Crystal, Space group, Theory, Remark, Result
Ca5FP3, P63/mcm, HSE06 + spin-orbit coupling, -, thermoelectric power of the undoped crystal parallel to the a axis at 900 K 530 uV/K; undoped c-axis Seebeck coefficient at 900 K 543 uV/K
Cl2La3Si3, C2/m, r2SCAN + spin-orbit coupling, "The undoped crystal's own electrons and holes change the coefficient by 10 μV/K or more up to 10²¹ per cm³ at 300 K, up to 10²¹ at 600 K and up to 10²¹ at 900 K, and the second set's often at heavier doping and lower temperature too. Those values, of which some even have their sign reversed, hang on the overlap, and on giving electrons and holes the same relaxation time. r2SCAN can close a real gap. HSE06 gives these bands no gap", "S (undoped, second-best conducting axis, 600 K) 19 uV/K; S (undoped, second-best conducting axis, 900 K) -8 uV/K"
As6Pt4Sr, C2/c, r2SCAN + spin-orbit coupling, "The undoped crystal's own electrons and holes change the coefficient by 10 μV/K or more up to 10¹⁹ per cm³ at 600 K and up to 10²⁰ at 900 K, and the second set's often at heavier doping and lower temperature too. Those values, of which some even have their sign reversed, hang on the gap, and on giving electrons and holes the same relaxation time. r2SCAN usually makes a gap too narrow. HSE06 gives these bands a gap of 0.49 eV", "S (undoped, second-best conducting axis, 300 K) 4 uV/K; S (undoped, second-best conducting axis, 900 K) 9 uV/K"
AgSSb, Pnma, r2SCAN + spin-orbit coupling, "The undoped crystal's own electrons and holes change the coefficient by 10 μV/K or more up to 10¹⁸ per cm³ at 300 K, up to 10¹⁹ at 600 K and up to 10²⁰ at 900 K, and the second set's often at heavier doping and lower temperature too. Those values, of which some even have their sign reversed, hang on the gap, and on giving electrons and holes the same relaxation time. r2SCAN usually makes a gap too narrow", Seebeck coefficient along b at zero doping and T = 300 K -13 uV/K
Nb3S6Y, P63/mcm, HSE06 + spin-orbit coupling, -, Seebeck coefficient S of the undoped material at 600 K -55 uV/K; Seebeck coefficient S of the undoped material at 900 K -45 uV/K
AlAsGaSb, R3m, HSE06 + spin-orbit coupling, -, Seebeck coefficient S of the undoped material at 300 K -54 uV/K; Seebeck coefficient S of the undoped material at 600 K -59 uV/K; Seebeck coefficient S of the undoped material at 900 K -58 uV/K
In4PbSr3, Cmcm, r2SCAN + spin-orbit coupling, "The undoped crystal's own electrons and holes change the coefficient by 10 μV/K or more up to 10²⁰ per cm³ at 300 K, up to 10²¹ at 600 K and up to 10²¹ at 900 K, and the second set's often at heavier doping and lower temperature too. Those values hang on the overlap, and on giving electrons and holes the same relaxation time. r2SCAN can close a real gap. HSE06 gives these bands no gap", Seebeck coefficient along b at zero doping and T = 300 K 1 uV/K; Seebeck coefficient along b at zero doping and T = 600 K 0 uV/K; Seebeck coefficient along b at zero doping and T = 900 K -1 uV/K
Cd5Te4Se, P3m1, HSE06 + spin-orbit coupling, -, undoped c-axis Seebeck coefficient at 600 K -778 uV/K; undoped c-axis Seebeck coefficient at 900 K -475 uV/K
Ba2PdF6, Cmce, r2SCAN + spin-orbit coupling, "The holes are so heavy that they may hop rather than move in bands, which the calculation assumes", Seebeck coefficient along b at zero doping and T = 900 K -14 uV/K; undoped c-axis Seebeck coefficient at 900 K -95 uV/K
Cu2S2SeZr, C2/m, HSE06 + spin-orbit coupling, -, Seebeck coefficient S of the undoped material at 600 K 96 uV/K; Seebeck coefficient S of the undoped material at 900 K 38 uV/K
CaMgTe2, R-3m, r2SCAN + spin-orbit coupling, -, thermoelectric power of the undoped crystal parallel to the a axis at 900 K -263 uV/K
Ba4BiSbO, I4mm, HSE06 + spin-orbit coupling, -, thermoelectric power of the undoped crystal parallel to the a axis at 300 K 43 uV/K; undoped c-axis Seebeck coefficient at 300 K -562 uV/K
CoAuS2, P63/mmc, r2SCAN + spin-orbit coupling, "The undoped crystal's own electrons and holes change the coefficient by 10 μV/K or more up to 10¹⁹ per cm³ at 600 K and up to 10²⁰ at 900 K, and the second set's often at heavier doping and lower temperature too. Those values, of which some even have their sign reversed, hang on the gap, and on giving electrons and holes the same relaxation time. r2SCAN usually makes a gap too narrow. HSE06 gives these bands a gap of 1.17 eV", undoped c-axis Seebeck coefficient at 600 K -108 uV/K; undoped c-axis Seebeck coefficient at 900 K -116 uV/K
AgBaBiSe3, P21/m, r2SCAN + spin-orbit coupling, "The undoped crystal's own electrons and holes change the coefficient by 10 μV/K or more up to 10¹⁸ per cm³ at 600 K and up to 10¹⁹ at 900 K, and the second set's often at heavier doping and lower temperature too. Those values, of which some even have their sign reversed, hang on the gap, and on giving electrons and holes the same relaxation time. r2SCAN usually makes a gap too narrow. HSE06 gives these bands a gap of 1.00 eV", Seebeck coefficient S of the undoped material at 300 K -635 uV/K
BPSe4, I-4, HSE06 + spin-orbit coupling, -, undoped c-axis Seebeck coefficient at 900 K 138 uV/K
Ca3Ge2P4, P21/c, HSE06 + spin-orbit coupling, -, Seebeck coefficient S of the undoped material at 600 K -155 uV/K
WMo2Se6, P3m1, HSE06 + spin-orbit coupling, -, thermoelectric power of the undoped crystal parallel to the a axis at 600 K 187 uV/K; undoped c-axis Seebeck coefficient at 600 K -1197 uV/K; undoped c-axis Seebeck coefficient at 900 K -744 uV/K
N2Sr6Te3, I4/mmm, r2SCAN + spin-orbit coupling, "The undoped crystal's own electrons and holes change the coefficient by 10 μV/K or more up to 10¹⁸ per cm³ at 900 K, and the second set's often at heavier doping and lower temperature too. Those values hang on the gap, and on giving electrons and holes the same relaxation time. r2SCAN usually makes a gap too narrow. HSE06 gives these bands a gap of 1.59 eV", undoped c-axis Seebeck coefficient at 600 K 3 uV/K; undoped c-axis Seebeck coefficient at 900 K 21 uV/K
Bi3SbSe6, P21/m, r2SCAN + spin-orbit coupling, "The undoped crystal's own electrons and holes change the coefficient by 10 μV/K or more up to 10¹⁸ per cm³ at 600 K and up to 10¹⁹ at 900 K, and the second set's often at heavier doping and lower temperature too. Those values, of which some even have their sign reversed, hang on the gap, and on giving electrons and holes the same relaxation time. r2SCAN usually makes a gap too narrow. HSE06 gives these bands a gap of 0.86 eV", Seebeck coefficient S of the undoped material at 300 K -617 uV/K
Rh2Se3, Pbcn, r2SCAN + spin-orbit coupling, "The undoped crystal's own electrons and holes change the coefficient by 10 μV/K or more up to 10²⁰ per cm³ at 300 K, up to 10²⁰ at 600 K and up to 10²¹ at 900 K, and the second set's often at heavier doping and lower temperature too. Those values, of which some even have their sign reversed, hang on the overlap, and on giving electrons and holes the same relaxation time. r2SCAN can close a real gap", Seebeck coefficient S of the undoped material at 600 K -9 uV/K; Seebeck coefficient S of the undoped material at 900 K -5 uV/K
ZrSe5, Cmcm, HSE06 + spin-orbit coupling, -, Seebeck coefficient S of the undoped material at 300 K -17 uV/K; Seebeck coefficient S of the undoped material at 600 K -12 uV/K
Ba5FSb3, I4/mcm, r2SCAN + spin-orbit coupling, "The undoped crystal's own electrons and holes change the coefficient by 10 μV/K or more up to 10¹⁸ per cm³ at 900 K, and the second set's often at heavier doping and lower temperature too. Those values hang on the gap, and on giving electrons and holes the same relaxation time. r2SCAN usually makes a gap too narrow. HSE06 gives these bands a gap of 0.95 eV", thermoelectric power of the undoped crystal parallel to the a axis at 900 K 17 uV/K
AgBaS3Y, Cmcm, r2SCAN + spin-orbit coupling, -, Seebeck coefficient S of the undoped material at 900 K -338 uV/K
tetragonal BiLaOS2, -, HSE06 + spin-orbit coupling, -, Seebeck coefficient S of the undoped material at 300 K -270 uV/K
BaCuLaS3, Pnma, r2SCAN + spin-orbit coupling, "The undoped crystal's own electrons and holes change the coefficient by 10 μV/K or more up to 10¹⁸ per cm³ at 900 K, and the second set's often at heavier doping and lower temperature too. Those values hang on the gap, and on giving electrons and holes the same relaxation time. r2SCAN usually makes a gap too narrow", thermoelectric power of the undoped crystal parallel to the a axis at 600 K -865 uV/K; Seebeck coefficient along b at zero doping and T = 600 K -721 uV/K; undoped c-axis Seebeck coefficient at 600 K -614 uV/K
AgSeSrTe2Y, Cmcm, HSE06 + spin-orbit coupling, -, thermoelectric power of the undoped crystal parallel to the a axis at 600 K -91 uV/K; Seebeck coefficient along b at zero doping and T = 600 K 234 uV/K; undoped c-axis Seebeck coefficient at 600 K -83 uV/K
AlSbTeZn, R3m, HSE06 + spin-orbit coupling, -, Seebeck coefficient S of the undoped material at 900 K -318 uV/K
AuSrTe3Y, P21/m, HSE06 + spin-orbit coupling, -, "Seebeck coeff. (intrinsic, 3rd most conductive direction, 900 K) -5 uV/K"
tetradymite-type Sb2SeTe2, R-3m, r2SCAN + spin-orbit coupling, "The undoped crystal's own electrons and holes change the coefficient by 10 μV/K or more up to 10¹⁸ per cm³ at 300 K, up to 10¹⁹ at 600 K and up to 10²⁰ at 900 K, and the second set's often at heavier doping and lower temperature too. Those values hang on the gap, and on giving electrons and holes the same relaxation time. r2SCAN usually makes a gap too narrow. HSE06 gives these bands a gap of 0.03 eV", thermoelectric power of the undoped crystal parallel to the a axis at 600 K -35 uV/K; thermoelectric power of the undoped crystal parallel to the a axis at 900 K -18 uV/K
Bi3In5S12, C2/m, HSE06 + spin-orbit coupling, -, "S (undoped, second-best conducting axis, 900 K) -11 uV/K"
As3Be2Ge2P, C2, HSE06 + spin-orbit coupling, -, "S (undoped, second-best conducting axis, 600 K) -4 uV/K; S (undoped, second-best conducting axis, 900 K) 9 uV/K; Seebeck coeff. (intrinsic, 3rd most conductive direction, 600 K) 102 uV/K"
PSnSr, P4/nmm, r2SCAN + spin-orbit coupling, "The undoped crystal's own electrons and holes change the coefficient by 10 μV/K or more up to 10²¹ per cm³ at 300 K, up to 10²¹ at 600 K and up to 10²¹ at 900 K, and the second set's often at heavier doping and lower temperature too. Those values, of which some even have their sign reversed, hang on the overlap, and on giving electrons and holes the same relaxation time. r2SCAN can close a real gap. HSE06 gives these bands no gap", Seebeck coefficient S of the undoped material at 300 K -2 uV/K; Seebeck coefficient S of the undoped material at 900 K -9 uV/K